[transition-state theory with Eckart tunneling on r2SCAN-D4//ωB97X-D3(BJ)] GeH₄ + CH₃ → GeH₃ + CH₄ (abstraction, gas phase): log10 of the high-pressure-limit rate constant (cm³ molecule⁻¹ s⁻¹) at 100 °C = -12.9, log10 of the high-pressure-limit rate constant (cm³ molecule⁻¹ s⁻¹) at 200 °C = -12.4, log10 of the high-pressure-limit rate constant (cm³ molecule⁻¹ s⁻¹) at 300 °C = -12.1, log10 of the high-pressure-limit rate constant (cm³ molecule⁻¹ s⁻¹) at 400 °C = -11.9
[r2SCAN+rVV10] amorphous SiO₂ with 4.1 OH/nm², reaction [C2H3O2]* + WCl5 → Cl* + [C2H3O2]WCl4 at a full inhibitor layer of acetic acid (bound by AcOH + OH* → C2H3O2* + H2O; 3.4 per nm²), less one molecule per cell,, 1.45 nm² supercell (remark: an unconfirmed saddle; one patch of a glass that a learned potential made; the slab has a lower form): Bader partial charge on the reacting Si atom in the transition-state structure = 3.28 e, Bader partial charge on the reacting O atom in the transition-state structure = -1.34 e, Bader partial charge on the reacting W atom in the transition-state structure = 2.36 e, Bader partial charge on the reacting Cl atom in the transition-state structure = -0.62 e